| Formula | Symmetry | Method | Result |
|---|---|---|---|
| Rb2MnP4O12 | No. 14 | r2SCAN+U | mean Bader charge on rubidium atoms 0.91 e; mean Bader charge on manganese atoms 1.64 e; mean Bader charge on phosphorus atoms 3.87 e; mean Bader charge on oxygen atoms -1.58 e |
| Na3LiBi2O6 | C2/m | r²SCAN | mean Bader charge on sodium atoms 0.87 e; mean Bader charge on lithium atoms 0.91 e; mean Bader charge on bismuth atoms 2.11 e; mean Bader charge on oxygen atoms -1.29 e |
| Eu2MgSi2O7 | No. 113 | r²SCAN | mean Bader charge on europium atoms 1.64 e; mean Bader charge on magnesium atoms 1.75 e; mean Bader charge on silicon atoms 3.30 e; mean Bader charge on oxygen atoms -1.66 e |
| Rh2MoIn | No. 123 | r²SCAN | mean Bader charge on rhodium atoms -0.66 e; mean Bader charge on molybdenum atoms 0.80 e; mean Bader charge on indium atoms 0.53 e |
| ordered CaTe0.8Se0.2 | No. 71 | r2SCAN+rVV10 | mean Bader charge on calcium atoms 1.48 e; mean Bader charge on tellurium atoms -1.47 e; mean Bader charge on selenium atoms -1.53 e |
| Ag2Au4In | No. 139 | r²SCAN | mean Bader charge on silver atoms 0.23 e; mean Bader charge on gold atoms -0.32 e; mean Bader charge on indium atoms 0.83 e |
| Cs2KYBr6 | No. 14 | r2SCAN+rVV10 | mean Bader charge on cesium atoms 0.86 e; mean Bader charge on potassium atoms 0.83 e; mean Bader charge on yttrium atoms 2.10 e; mean Bader charge on bromine atoms -0.78 e |
| C11H14O5 | No. 4 | r2SCAN+rVV10 | mean Bader charge on carbon atoms 0.35 e; mean Bader charge on hydrogen atoms 0.14 e; mean Bader charge on oxygen atoms -1.18 e |
| Nb6RuIn | No. 200 | r²SCAN | mean Bader charge on niobium atoms 0.42 e; mean Bader charge on ruthenium atoms -1.66 e; mean Bader charge on indium atoms -0.89 e |
| VMnAlB2 | Amm2 | r²SCAN | mean Bader charge on vanadium atoms 0.91 e; mean Bader charge on manganese atoms 0.34 e; mean Bader charge on aluminum atoms 1.25 e; mean Bader charge on boron atoms -1.25 e |
| Cu2Ag7 | I4/mmm | r²SCAN | mean Bader charge on copper atoms 0.12 e; mean Bader charge on silver atoms -0.03 e |
| Zn2PaBr8 | C2/m | r2SCAN+rVV10 | mean Bader charge on zinc atoms 1.01 e; mean Bader charge on protactinium atoms 2.30 e; mean Bader charge on bromine atoms -0.54 e |
| ScTiGa6 | No. 123 | r²SCAN | mean Bader charge on scandium atoms 1.38 e; mean Bader charge on titanium atoms 1.20 e; mean Bader charge on gallium atoms -0.43 e |
| K2Be2SnF8 | No. 166 | r²SCAN | mean Bader charge on potassium atoms 0.90 e; mean Bader charge on beryllium atoms 1.78 e; mean Bader charge on tin atoms 1.69 e; mean Bader charge on fluorine atoms -0.88 e |
| AgSn2Sb2 | No. 12 | r2SCAN+rVV10 | mean Bader charge on silver atoms 0.02 e; mean Bader charge on tin atoms 0.26 e; mean Bader charge on antimony atoms -0.27 e |
| Ag3Bi4S8 | No. 12 | r²SCAN | mean Bader charge on silver atoms 0.51 e; mean Bader charge on bismuth atoms 1.36 e; mean Bader charge on sulfur atoms -0.87 e |
| Hf2ZrAlN | Cmcm | r²SCAN | mean Bader charge on hafnium atoms 1.16 e; mean Bader charge on zirconium atoms 1.12 e; mean Bader charge on aluminum atoms -1.44 e; mean Bader charge on nitrogen atoms -1.98 e |
| Ti3CrRh2 | No. 65 | r²SCAN | mean Bader charge on titanium atoms 1.29 e; mean Bader charge on chromium atoms -0.66 e; mean Bader charge on rhodium atoms -1.60 e |
| Cu2MnSiS4 | No. 31 | r²SCAN | mean Bader charge on copper atoms 0.54 e; mean Bader charge on manganese atoms 1.23 e; mean Bader charge on silicon atoms 2.64 e; mean Bader charge on sulfur atoms -1.24 e |
| BaZnAs2 | No. 63 | r2SCAN+rVV10 | mean Bader charge on barium atoms 1.32 e; mean Bader charge on zinc atoms 0.42 e; mean Bader charge on arsenic atoms -0.87 e |
| MnIr6Ga5 | No. 71 | r²SCAN | mean Bader charge on manganese atoms 0.99 e; mean Bader charge on iridium atoms -0.90 e; mean Bader charge on gallium atoms 0.88 e |
| VCrMn | P4mm | r²SCAN | mean Bader charge on vanadium atoms 0.56 e; mean Bader charge on chromium atoms -0.05 e; mean Bader charge on manganese atoms -0.50 e |
| Ag8Te2S | C2/m | r²SCAN | mean Bader charge on silver atoms 0.18 e; mean Bader charge on tellurium atoms -0.32 e; mean Bader charge on sulfur atoms -0.76 e |
| ZnTi6N4 | No. 63 | r²SCAN | mean Bader charge on zinc atoms -1.61 e; mean Bader charge on titanium atoms 1.51 e; mean Bader charge on nitrogen atoms -1.87 e |
| La4Co3In16 | No. 123 | r²SCAN | mean Bader charge on lanthanum atoms 1.26 e; mean Bader charge on cobalt atoms -0.44 e; mean Bader charge on indium atoms -0.23 e |
| ZnGe(SO4)3 | No. 161 | r²SCAN | mean Bader charge on zinc atoms 1.53 e; mean Bader charge on germanium atoms 2.71 e; mean Bader charge on sulfur atoms 4.12 e; mean Bader charge on oxygen atoms -1.38 e |
| C11H14OS | No. 2 | r2SCAN+rVV10 | mean Bader charge on carbon atoms 0.04 e; mean Bader charge on hydrogen atoms 0.05 e; mean Bader charge on oxygen atoms -1.21 e; mean Bader charge on sulfur atoms 0.06 e |
| La2AlSn | P21/m | r²SCAN | mean Bader charge on lanthanum atoms 1.27 e; mean Bader charge on aluminum atoms -0.66 e; mean Bader charge on tin atoms -1.87 e |
| Sr3Al4Ge2 | P-62m | r²SCAN | mean Bader charge on strontium atoms 1.29 e; mean Bader charge on aluminum atoms -0.11 e; mean Bader charge on germanium atoms -1.70 e |
| Y2Cu4InGa3 | No. 115 | r²SCAN | mean Bader charge on yttrium atoms 1.73 e; mean Bader charge on copper atoms -0.61 e; mean Bader charge on indium atoms -0.06 e; mean Bader charge on gallium atoms -0.33 e |
| MnRhVO6 | No. 163 | r2SCAN+U | mean Bader charge on manganese atoms 2.05 e; mean Bader charge on rhodium atoms 1.51 e; mean Bader charge on vanadium atoms 2.32 e; mean Bader charge on oxygen atoms -0.98 e |
| C7H7BF3KO | No. 29 | r2SCAN+rVV10 | mean Bader charge on potassium atoms 0.91 e; mean Bader charge on hydrogen atoms 0.05 e; mean Bader charge on boron atoms 2.38 e; mean Bader charge on carbon atoms 0.01 e; mean Bader charge on oxygen atoms -1.16 e; mean Bader charge on fluorine atoms -0.86 e |